Calculated properties

bare Co(0001), reaction Hf(NMe2)4 → C8H23HfN4* + H* (by C-H scission; Hf(NMe2)4 = tetrakis(dimethylamido)hafnium) at a full inhibitor layer of acetylacetone (enol) (bound by Hacac → C5H7O2* + ½ H2; 2.7 per nm²), 1.47 nm² cell, gas at 10 Pa by transition-state theory on optB88-vdW//r²SCAN+rVV10 (remark: not checked against measurements; a product has no bond to the surface, and might desorb; from a constrained structure, not a true saddle; the inhibitors move aside, over an unknown barrier; with estimated vibrations) -> log10(k_rev/s⁻¹) at 250 °C 10.5
amorphous In-Ga oxide (In:Ga = 1:1), O atom (bonded to 1 In and 2 Ga; 3.34 Å from the defect) at interstitial H (charge -1; as a hydroxyl; nearest metals Ga at 2.3 Å, In at 2.5 Å, In at 2.8 Å, In at 3.1 Å and In at 3.4 Å) by r2SCAN meta-GGA (remark: not checked against measurements; a learned potential made the glass; metals trap two of the electrons, and in HSE06 such forms are almost never as stable as charge +1; includes a lasting rearrangement of the glass; without the cell's charged background, about 0.2 eV higher per unit of positive charge; with the core hole its sign may differ) -> initial-state O 1s core-level binding energy shift relative to the O average in the defect-free film 0.39 eV, initial-state O 1s core-level binding energy shift relative to the same atom in the defect-free structure 0.05 eV
the reaction Al(C2H5)2(acac)* → Al(C2H5)2* + acac* on Al/Ni-terminated NiAl(110), acac: acetylacetonate by harmonic transition-state theory on RPBE//rev-vdW-DF2 (remark: DFT didn't follow the whole path; the reactant is unbound in this method, so this means little) -> log10 of the forward rate coefficient in s⁻¹ at 200 °C 3.5, log10 of the forward rate coefficient in s⁻¹ at 300 °C 5.4, log10 of the forward rate coefficient in s⁻¹ at 400 °C 6.7
the gas-phase reaction SnMe3(tBu) → SnHMe3 + Me2C=CH2 by transition-state theory on ωB97M-V//PBE0-D3(BJ) (remark: not checked against measurements) -> log10 k∞ (s⁻¹) at 200 °C -23.4, log10 k∞ (s⁻¹) at 300 °C -16.9, log10 k∞ (s⁻¹) at 400 °C -12.3
amorphous In-Ga-Zn oxide (In:Ga:Zn = 3:1:1), In atom (bonded to 5 O; to 6 O without the defect; 3.75 Å from the defect) at an O vacancy holding two H (charge 0; as two H on metals; the missing O was bonded to 3 In and 1 Ga; nearest metals Ga at 1.8 Å, In at 2.3 Å, In at 2.7 Å, In at 2.7 Å and In at 3.4 Å) by LAK on r²SCAN geometries (remark: such values missed their lab check, which had only other elements; a learned potential made the glass) -> ¹¹⁵In nuclear quadrupole coupling constant (C_Q) 209 MHz
α-AlF3(01-12) with one added AlF3 unit, reaction Al(CH3)* + F* + CH4(g) → Al(CH3)2* + HF(g) at the added Al atom (originally bonded to 5 F), 1.92 nm² cell by rev-vdW-DF2//r²SCAN+rVV10 (remark: not checked against measurements) -> energy of reaction for ligand uptake 2.21 eV
interstitial F at the coincidence interface of RuAl(110) with Si-terminated 3C-SiC(111), solute coverage 1 atom per 1.64 nm², 13:20 coincidence cell, 16.1° rotation, SiC strained 0.8% and -1.3% by RPBE (remark: the same calculation in r2SCAN missed its lab check; an idealized interface, with no sites tried inside the SiC; includes a transfer of charge that parted faces wouldn't have) -> solute-induced change in the work of separation per solute atom in the Rice-Wang model, solute on the SiC side after fracture (negative = embrittling) -3.63 eV
surface-bound SiClCH3 on (210)-oriented HfSi (silicon termination, axial lengths b < c < a) by optB88-vdW//rev-vdW-DF2 (remark: the same calculation in rev-vdW-DF2 missed its lab check; some starts fell apart, so it may be short-lived) -> formation energy (gas-phase reference states: CH4, SiH4, HCl, H2) -1.65 eV
freestanding (101)-oriented tetragonal HfO2 (P42/nmc) thin film with a thickness of 6 cation layers, indexed on a 3.6 × 3.6 × 5.2 Å cell, bare, doped with 2 N for O and 1 O vacancy per 45 Å² cell, dopants in the second cation layer by r²SCAN+rVV10 (remark: not checked against measurements; the doped film is only metastable) -> nitrogen incorporation energy with uptake of NH3 and release of H2O 2.449 eV per N, doping-induced change in the vacuum level difference (dopant-side surface minus opposite surface) -1.00 eV
wurtzite GaN alloyed with In at 16.7% of the cation sites, relaxed lattice parameters and positions (zero stress), one Ga40In8N48 SQS, no configurational averaging by r2SCAN meta-GGA (remark: the same calculation in r2SCAN+rVV10 missed its lab check) -> optical dielectric constant normal to the c-axis 5.72, extraordinary component of the high-frequency dielectric tensor, E ∥ c 5.90
a regular Ga-O bond near the interface of amorphous HfO2 on amorphous InGa3Zn2O8, 2.2 Å into the amorphous InGa3Zn2O8 from interface 1, total charge 0, reaction: Ga-O + HF → Ga-F + H-O by HISS (remark: one path at one site in one model; the bonds that change differ from those named; an end point may not be fully relaxed; the path dips below its end; the products have a lower arrangement; not checked against measurements) -> formation energy of the final state from the neutral site and gas-phase HF -0.03 eV
methylated amorphous SiO2 with 2.8 × 10¹⁴ Si-CH3/cm² and 1.4 × 10¹⁴ OH/cm² (SiOCH model), reaction [C4H9O3P]H* + Hf(NMe2)4 → [C4H9O3P]Hf(NMe2)3* + HNMe2 (Hf(NMe2)4 = tetrakis(dimethylamido)hafnium) at a full inhibitor layer of butylphosphonic acid (bound by BuPO3H2 + OH* → PC4H10O3* + H2O; 0.7 per nm²), slab cell with a surface area of 1.45 nm² by rev-vdW-DF2//r²SCAN+rVV10 (remark: not checked against measurements; from a constrained structure, not a true saddle; one patch of a glass that a learned potential made; the slab may have a lower form) -> apparent activation energy relative to the separated reactants -0.91 eV
amorphous GeS2, one He atom, at one cell's bottleneck, centred 2.49 Å from the nearest atom of the undisturbed glass, closest contact He to S 2.69 Å by r²SCAN+rVV10 (remark: not checked against measurements; a learned potential made the glass) -> activation energy for permeation, from the gas phase to the top of the easiest path through the glass 0.27 eV, overall diffusion barrier along the optimal minimum-energy path (MEP) through the glass, referenced to the lowest-energy site 0.29 eV, zero-point energy correction to the permeation barrier 0.04 eV
surface step MoO2Br2* + Al* → MoO2Br* + AlBr* on the (321) face of molybdenum by optB88-vdW//rev-vdW-DF2 (remark: this method puts whole depositions too far uphill) -> reaction energy relative to isolated adsorbed species, without coadsorbate interactions -0.18 eV
surface step CH3OH* + F* → CH3O* + HF* on the (111) face of rhodium by r²SCAN+rVV10//rev-vdW-DF2 (remark: the same calculation in rev-vdW-DF2 missed its lab check; a lower minimum lies just before the saddle; the slab's lower magnetic state isn't used) -> activation energy relative to the separately adsorbed reactants 0.19 eV
the gas-phase ion-pair formation e⁻ + B(OH2) → B⁻ + H2O⁺ + e⁻ by CCSD(T)//ωB97X-D3(BJ) (remark: not checked against measurements; the neutral has a lower form) -> thermochemical threshold at 0 K 12.42 eV